First-principles data

B1 MgO / the study of doping limits (r²SCAN, against HSE06's band edges) / p-type Fermi level limit above Ev: 0.11 eV / n-type doping limit below the conduction band minimum: 0.567 eV